Task: estimate the DFT (r2SCAN) result for a Ge interstitial (Ge_i) in cubic aluminum arsenide (at the lowest point of the migration energy curve) (remark: not checked against measurements).
Answer: defect relaxation volume in charge state +2 at EF = E_VBM 15.9 Å3 and relaxation volume at charge +2, Fermi level at the bottom of the conduction band 9.6 Å3

Task: estimate the DD-r2SCAN result for a Zn atom occupying an Al lattice site complexed with a vacant Al site (Zn_Al–Va_Al) in corundum (aluminum oxide) (charge-state-specific ground-state geometry) (remark: the spin is unsure; not checked against measurements).
Answer: defect relaxation volume in charge state -1 at EF = E_VBM 9.0 Å3 and relaxation volume at charge -1, Fermi level at the bottom of the conduction band 0.9 Å3

Q: What does DD-r2SCAN give for a B atom occupying a C lattice site complexed with a Si antisite on the C site (B_C–Si_C) in 4H-silicon carbide [P6_3mc] (charge-state-specific ground-state geometry) (remark: not checked against measurements)?
A: The defect relaxation volume in charge state -1 at EF = E_VBM is 20.9 Å3, the relaxation volume at charge -1, Fermi level at the bottom of the conduction band is 20.4 Å3, the dE_f/dε_∥ ((001) biaxial strain, tension positive, charge state -1, EF = E_VBM) is -514 meV/%, the strain derivative of the defect formation energy for uniaxial stress along [100] (tensile strain positive), charge state -1, EF at the VBM, minimum over defect orientations is -209 meV/% and the maximum strain derivative of the defect formation energy over orientations, uniaxial tension along [100], charge state -1, Fermi level at the VBM is -197 meV/%.

Task: estimate the DFT (r2SCAN) result for interstitial B next to a vacancy of Ti in TiSi [Pnma] (remark: only metastable, as the same atoms are lower as a pair).
Answer: defect relaxation volume (192-site supercell) -1.5 Å3, distance from the point-defect atom to the closest silicon atom 2.13 angstrom, offset of the B atom from the centre of the vacant lattice site 1.60 angstrom and Q_Bader(B), defect atom -1.49 e

Task: estimate the DFT (r2SCAN) result for Ni on Sn's site in rutile SnO2 [P42/mnm] (in its lowest form at each charge) (remark: not checked against measurements).
Answer: defect relaxation volume in charge state -2 at EF = E_VBM 0.7 Å3 and relaxation volume at charge -2, Fermi level at the bottom of the conduction band -16.4 Å3

Q: What does DFT (r2SCAN) give for Al on Ge's site next to Sb on Ge's site in diamond-cubic Ge [Fd-3m] (in its lowest form at each charge)?
A: The V_rel (q = 0) is 13.7 Å3, the slope of the defect formation energy versus biaxial strain in the (001) plane (tensile positive) for charge state 0 is -80 meV/%, the dE_f/dε for uniaxial stress ∥ [110] (ε > 0 in tension, q = 0, min. over orientations) is -41 meV/% and the strain derivative of the defect formation energy for uniaxial stress along [110] (tensile strain positive), charge state 0, maximum over defect orientations is -37 meV/%.

Task: estimate the DD-r2SCAN result for a N atom occupying an O lattice site complexed with a Si atom occupying a Zr lattice site (N_O–Si_Zr) in m-zirconium dioxide (charge-state-specific ground-state geometry) (remark: not checked against measurements).
Answer: defect relaxation volume in charge state +2 at EF = E_VBM 1.0 Å3 and relaxation volume at charge +2, Fermi level at the bottom of the conduction band 1.6 Å3

Q: What does DD-r2SCAN give for an Al atom occupying a Si lattice site complexed with an Al atom occupying a Si lattice site (Al_Si–Al_Si) in disilicon dinitride oxide [Cmc2_1] (charge-state-specific ground-state geometry) (remark: not checked against measurements)?
A: The defect relaxation volume in charge state +1 at EF = E_VBM is 10.8 Å3 and the relaxation volume at charge +1, Fermi level at the bottom of the conduction band is 20.9 Å3.

Task: estimate the DD-r2SCAN result for an Al atom occupying a Ge lattice site complexed with a Ga atom occupying a Ge lattice site (Al_Ge–Ga_Ge) in tetragonal germania (charge-state-specific ground-state geometry) (remark: not checked against measurements).
Answer: defect relaxation volume in charge state -1 at EF = E_VBM 3.4 Å3 and relaxation volume at charge -1, Fermi level at the bottom of the conduction band -4.9 Å3

Q: What does HSEsol give for a Hf atom occupying an Al lattice site complexed with a Mg atom occupying an Al lattice site (Hf_Al–Mg_Al) in wurtzite aluminum nitride (charge-state-specific ground-state geometry) (remark: not checked against measurements)?
A: The defect relaxation volume in charge state +1 at EF = E_VBM is 12.6 Å3, the relaxation volume at charge +1, Fermi level at the bottom of the conduction band is 19.4 Å3, the dE_f/dε_∥ ((001) biaxial strain, tension positive, charge state +1, EF = E_VBM) is -269 meV/%, the strain derivative of the defect formation energy for uniaxial stress along [100] (tensile strain positive), charge state +1, EF at the VBM, minimum over defect orientations is -96 meV/% and the maximum strain derivative of the defect formation energy over orientations, uniaxial tension along [100], charge state +1, Fermi level at the VBM is -94 meV/%.

Q: What does DD-r2SCAN give for Ba on Hf's site next to interstitial Cu in monoclinic HfO2 [P21/c] (in its lowest form at each charge) (remark: not checked against measurements)?
A: The defect relaxation volume in charge state -1 at EF = E_VBM is 23.0 Å3, the relaxation volume at charge -1, Fermi level at the bottom of the conduction band is 21.7 Å3, the dE_f/dε_∥ ((001) biaxial strain, tension positive, charge state -1, EF = E_VBM) is -534 meV/% and the formation energy strain slope, uniaxial tension ∥ [100], q = -1, EF − E_VBM = 0 is -195 meV/%.

Task: estimate the hybrid DFT (HSE06) result for C on Si's site next to C on Si's site in alpha-quartz SiO2 [P3221] (in its lowest form at each charge) (remark: depends on the cell's size; the pair may not be bound; not checked against measurements).
Answer: V_rel (q = 0) -65.3 Å3, slope of the defect formation energy versus biaxial strain in the (001) plane (tensile positive) for charge state 0 223 meV/%, dE_f/dε for uniaxial stress ∥ [100] (ε > 0 in tension, q = 0, min. over orientations) 79 meV/% and strain derivative of the defect formation energy for uniaxial stress along [100] (tensile strain positive), charge state 0, maximum over defect orientations 137 meV/%

Task: estimate the DFT (r2SCAN) result for Fe on C's site in C [Fd-3m] (in its lowest form at each charge).
Answer: defect relaxation volume in charge state +1 at EF = E_VBM 8.2 Å3, relaxation volume at charge +1, Fermi level at the bottom of the conduction band 9.0 Å3, minimum dE_f/dε over defect orientations for biaxial tensile strain in the (001) plane, q = +1, EF at the VBM -431 meV/%, largest (most positive) strain derivative of the formation energy among defect orientations, (001) biaxial tension, charge state +1, Fermi level at the valence band maximum -376 meV/%, strain derivative of the defect formation energy for uniaxial stress along [110] (tensile strain positive), charge state +1, EF at the VBM, minimum over defect orientations -213 meV/% and maximum strain derivative of the defect formation energy over orientations, uniaxial tension along [110], charge state +1, Fermi level at the VBM -186 meV/%

Q: What does hybrid DFT (HSE06) give for a Ge interstitial (Ge_i) in cubic scandia [Ia-3] (at the lowest point of the migration energy curve) (remark: not checked against measurements)?
A: The defect relaxation volume in charge state +4 at EF = E_VBM is 12.7 Å3 and the relaxation volume at charge +4, Fermi level at the bottom of the conduction band is 18.0 Å3.

Task: estimate the DD-r2SCAN result for a Se atom occupying an O lattice site (Se_O) in wurtzite zinc(II) oxide (charge-state-specific ground-state geometry) (remark: not checked against measurements).
Answer: defect relaxation volume in charge state +2 at EF = E_VBM 21.5 Å3, relaxation volume at charge +2, Fermi level at the bottom of the conduction band 26.5 Å3, dE_f/dε_∥ ((001) biaxial strain, tension positive, charge state +2, EF = E_VBM) -286 meV/%, strain derivative of the defect formation energy for uniaxial stress along [100] (tensile strain positive), charge state +2, EF at the VBM, minimum over defect orientations -91 meV/% and maximum strain derivative of the defect formation energy over orientations, uniaxial tension along [100], charge state +2, Fermi level at the VBM -72 meV/%

Task: estimate the DFT (r2SCAN) result for a Cl interstitial (Cl_i) in Al1 N2 Ti1 [I4_1/amd] (another low-energy site, Cl kicks out an N and takes its site, Cl next to 3 Al, 3 Ti and 5 N, host N displaced off lattice sites, 0.24 Å from the nearest ideal N site) (remark: rough, from a coarse k-mesh).
Answer: V_rel 21.9 Å3

Task: estimate the DFT (r2SCAN) result for interstitial F diffusion in osmium [P6_3/mmc] (highest TS for [001] diffusion, F–Os coordination number 6) (remark: rough, from a coarse k-mesh).
Answer: V_rel 12.6 Å3

Q: What does DD-r2SCAN give for a Mg atom occupying a Ga lattice site complexed with a Te atom occupying a P lattice site (Mg_Ga–Te_P) in zinc blende gallium(III) phosphide (charge-state-specific ground-state geometry) (remark: not checked against measurements)?
A: The V_rel (q = 0) is 21.3 Å3, the slope of the defect formation energy versus biaxial strain in the (001) plane (tensile positive) for charge state 0 is -138 meV/%, the dE_f/dε for uniaxial stress ∥ [110] (ε > 0 in tension, q = 0, min. over orientations) is -78 meV/% and the strain derivative of the defect formation energy for uniaxial stress along [110] (tensile strain positive), charge state 0, maximum over defect orientations is -58 meV/%.

Q: What does RPBE give for a S interstitial (S_i) in cobalt [P6_3/mmc] (FM state, most stable position, S 7-fold coordinated to Co) (remark: rough, from a coarse k-mesh)?
A: The V_rel is 17.7 Å3.

Q: What does DFT (r2SCAN) give for a Cl interstitial (Cl_i) in tantalum hemicarbide [P-3m1] (ground-state site, Cl displaces host C from its site, 6-fold Ta coordination, ejected C off the lattice) (remark: rough, from a coarse k-mesh)?
A: The V_rel is 12.4 Å3.

Q: What does hybrid DFT (HSE06) give for a F atom occupying an O lattice site complexed with a Hf atom occupying an Y lattice site (F_O–Hf_Y) in cubic yttria (charge-state-specific ground-state geometry) (remark: not checked against measurements)?
A: The V_rel (q = 0) is -2.3 Å3, the biaxial strain coefficient of the defect formation energy ((001) plane, tensile positive), lowest value over all orientations, charge state 0 is -3 meV/%, the maximum dE_f/dε over defect orientations for biaxial tensile strain in the (001) plane, charge state 0 is 35 meV/%, the dE_f/dε for uniaxial stress ∥ [110] (ε > 0 in tension, q = 0, min. over orientations) is -5 meV/% and the strain derivative of the defect formation energy for uniaxial stress along [110] (tensile strain positive), charge state 0, maximum over defect orientations is 33 meV/%.

Task: estimate the hybrid DFT (HSE06) result for interstitial Ga in BN [F-43m] (in the lowest form on its migration path) (remark: a rival form or path lies close; not checked against measurements).
Answer: defect relaxation volume in charge state +1 at EF = E_VBM 20.6 Å3 and relaxation volume at charge +1, Fermi level at the bottom of the conduction band 21.1 Å3

Q: What does DD-r2SCAN give for Cr on Zn's site in zinc-blende ZnS [F-43m] (in its lowest form at each charge) (remark: not checked against measurements)?
A: The V_rel (q = 0) is 4.5 Å3, the biaxial strain coefficient of the defect formation energy ((001) plane, tensile positive), lowest value over all orientations, charge state 0 is -63 meV/%, the maximum dE_f/dε over defect orientations for biaxial tensile strain in the (001) plane, charge state 0 is 5 meV/%, the dE_f/dε for uniaxial stress ∥ [110] (ε > 0 in tension, q = 0, min. over orientations) is -32 meV/% and the strain derivative of the defect formation energy for uniaxial stress along [110] (tensile strain positive), charge state 0, maximum over defect orientations is 2 meV/%.

Task: estimate the DD-r2SCAN result for As on Te's site next to a vacancy of Te in zinc-blende CdTe [F-43m] (in its lowest form at each charge) (remark: not checked against measurements).
Answer: defect relaxation volume in charge state +1 at EF = E_VBM 16.3 Å3, relaxation volume at charge +1, Fermi level at the bottom of the conduction band 29.7 Å3, minimum dE_f/dε over defect orientations for biaxial tensile strain in the (001) plane, q = +1, EF at the VBM -29 meV/%, largest (most positive) strain derivative of the formation energy among defect orientations, (001) biaxial tension, charge state +1, Fermi level at the valence band maximum -28 meV/%, strain derivative of the defect formation energy for uniaxial stress along [110] (tensile strain positive), charge state +1, EF at the VBM, minimum over defect orientations -16 meV/% and maximum strain derivative of the defect formation energy over orientations, uniaxial tension along [110], charge state +1, Fermi level at the VBM -13 meV/%